DFT results

| Crystal | Space group | Case | Functional | Result | measured |
|---|---|---|---|---|---|
| PtPd3P (platinum palladium phosphide) | C2/m | Ir incorporated on the Pt sublattice (Ir(Pt)), 1 of 6 replaced | r²SCAN | lattice parameter a 7.796 Å; length of lattice vector b 7.861 Å; lattice constant c 5.290 Å; average nearest-neighbor distance at the 2-coordinate dopant site 2.313 Å; per-atom volume change ΔV/V_0 -0.234 % | - |
| TaCo2Al | Fm-3m | - | GGA-PBEsol | lattice parameter a 5.888 Å | a = 5.927 Å (L2_1 (Heusler)) |